Simulation summary

## aqueous half-reaction [VOF3(OH)(H2O)]⁻ + e⁻ ⇌ [VOF3(OH)]²⁻ + H2O
r2SCAN-D4/SMD//B3LYP-D4 with no outer waters and a literature proton hydration energy results
remark: the same calculation in ωB97M-V/SMD missed its lab check; the method's mean absolute error on like measurements is 0.26 V
standard reduction potential vs SHE: -0.22 V

## aqueous half-reaction [Sn(C₆H₅O₇)(OH)₃]²⁻ + 2 H⁺ + 2 e⁻ → [Sn(C₆H₄O₇)(H₂O)]²⁻ + 2 H₂O, ligand, in any protonation state: citrate
ωB97M-V/SMD//B3LYP-D4 with 12 explicit outer waters results
remark: the method's mean absolute error on like measurements is 0.19 V
standard reduction potential vs SHE: 0.12 V

## the aqueous half-reaction [Ru(C6H5O7)(H2O)3] + e⁻ ⇌ [Ru(C6H5O7)(H2O)3]⁻, ligand, in any protonation state: citrate
ωB97M-V/SMD//B3LYP-D4 with 12 explicit outer waters results
remark: the method's mean absolute error on like measurements is 0.19 V; a structure keeps a stray imaginary mode
standard reduction potential vs SHE: -0.18 V

## one-electron reduction of aqueous [WOF₅]⁻, with uptake of one H⁺, to [WF₅(OH)]⁻
PBE0-D3(BJ)/SMD//B3LYP-D4 with 12 explicit outer waters results
remark: the method's mean absolute error on like measurements is 0.19 V; a species often fell apart among outer waters
standard reduction potential vs SHE: -0.53 V

## the aqueous half-reaction [WO2F3(OH)]²⁻ + e⁻ ⇌ [WO2F3(OH)]³⁻
LC-ωPBE-D3(BJ)/SMD//B3LYP-D4 with no outer waters and a literature proton hydration energy results
remark: the same calculation in ωB97M-V/SMD missed its lab check; the method's mean absolute error on like measurements is 0.44 V
standard reduction potential vs SHE: -2.09 V

## one-electron reduction of aqueous [TiF₂(OH)₃(H₂O)]⁻, with uptake of one H⁺, to [TiF₂(OH)₂(H₂O)₂]⁻
ωB97M-V/SMD//B3LYP-D4 with no outer waters results
remark: this method missed its lab check; the method's mean absolute error on like measurements is 0.49 V
standard reduction potential vs SHE: -0.37 V

## aqueous redox pair [Cu(C₇H₄O₃)(H₂O)₄] / [Cu(C₇H₅O₃)(OH)]⁻ + 3 H₂O, ligand, in any protonation state: salicylate
LC-ωPBE-D3(BJ)/SMD//B3LYP-D4 with no outer waters and a literature proton hydration energy results
remark: the same calculation in ωB97M-V/SMD missed its lab check; the method's mean absolute error on like measurements is 0.44 V
standard reduction potential vs SHE: 0.42 V

## the aqueous half-reaction [TiOF4]²⁻ + H2O + H⁺ + e⁻ ⇌ [TiF4(OH)(H2O)]²⁻
r2SCAN-D4/SMD//B3LYP-D4 with 12 explicit outer waters results
remark: the method's mean absolute error on like measurements is 0.30 V
standard reduction potential vs SHE: -0.75 V

## the aqueous half-reaction [WOF3(OH)(H2O)] + e⁻ ⇌ [WOF3(OH)(H2O)]⁻
LC-ωPBE-D3(BJ)/SMD//B3LYP-D4 with no outer waters and a literature proton hydration energy results
remark: the same calculation in ωB97M-V/SMD missed its lab check; the method's mean absolute error on like measurements is 0.44 V
standard reduction potential vs SHE: -0.21 V

## the aqueous half-reaction [TiCl(OH)(H2O)4]²⁺ + H⁺ + e⁻ ⇌ [TiCl(H2O)5]²⁺
r2SCAN-D4/SMD//B3LYP-D4 with no outer waters results
remark: the same calculation in ωB97M-V/SMD missed its lab check; the method's mean absolute error on like measurements is 0.26 V
standard reduction potential vs SHE: 0.11 V

## aqueous half-reaction [TeOF2(OH)3]⁻ + 2 H⁺ + 2 e⁻ ⇌ [TeF2(OH)3]⁻ + H2O
LC-ωPBE-D3(BJ)/SMD//B3LYP-D4 with no outer waters results
remark: the same calculation in ωB97M-V/SMD missed its lab check; the method's mean absolute error on like measurements is 0.44 V
standard reduction potential vs SHE: 1.01 V

## aqueous [Cu(C₃H₆NO₂)(H₂O)₄]⁺ + e⁻ → [Cu(C₃H₆NO₂)(H₂O)] + 3 H₂O, ligand, in any protonation state: β-alaninate
PBE0-D3(BJ)/SMD//B3LYP-D4 with no outer waters and a literature proton hydration energy results
remark: the same calculation in ωB97M-V/SMD missed its lab check; the method's mean absolute error on like measurements is 0.38 V
standard reduction potential vs SHE: 0.11 V

## aqueous reduction [WO₂F(OH)(H₂O)₂] + H⁺ + e⁻ → [WOF(OH)₂(H₂O)₂]
r2SCAN-D4/SMD//B3LYP-D4 with 12 explicit outer waters results
remark: the method's mean absolute error on like measurements is 0.30 V
standard reduction potential vs SHE: -0.64 V

## aqueous redox pair [Cu(C₈H₄O₄)(H₂O)₅] / [Cu(C₈H₄O₄)(H₂O)₂]⁻ + 3 H₂O, ligand, in any protonation state: phthalate
r2SCAN-D4/SMD//B3LYP-D4 with no outer waters and a literature proton hydration energy results
remark: the same calculation in ωB97M-V/SMD missed its lab check; the method's mean absolute error on like measurements is 0.26 V
standard reduction potential vs SHE: -0.08 V

## one-electron reduction of aqueous [WOF₃(H₂O)₂] to [WF₃(OH)₂(H₂O)]⁻
r2SCAN-D4/SMD//B3LYP-D4 with 12 explicit outer waters results
remark: the method's mean absolute error on like measurements is 0.30 V; a species may have a lower form
standard reduction potential vs SHE: -1.05 V

## aqueous half-reaction [Ru(NH3)2(H2O)4]⁴⁺ + e⁻ ⇌ [Ru(NH3)2(H2O)4]³⁺
ωB97M-V/SMD//B3LYP-D4 with 12 explicit outer waters results
remark: the method's mean absolute error on like measurements is 0.19 V
standard reduction potential vs SHE: 2.12 V

## the aqueous half-reaction [GeCl2(OH)2(H2O)] + 2 e⁻ ⇌ [GeCl2(OH)2]²⁻ + H2O
ωB97M-V/SMD//B3LYP-D4 with no outer waters and a literature proton hydration energy results
remark: this method missed its lab check; the method's mean absolute error on like measurements is 0.49 V
standard reduction potential vs SHE: -0.30 V

## [Cu(C₆H₅N₃)₂(H₂O)₄]²⁺(aq) + e⁻ ⇌ [Cu(C₆H₅N₃)₂(H₂O)₂]⁺(aq) + 2 H₂O, ligand, in any protonation state: benzotriazole
r2SCAN-D4/SMD//B3LYP-D4 with 12 explicit outer waters results
remark: the method's mean absolute error on like measurements is 0.30 V
standard reduction potential vs SHE: 0.37 V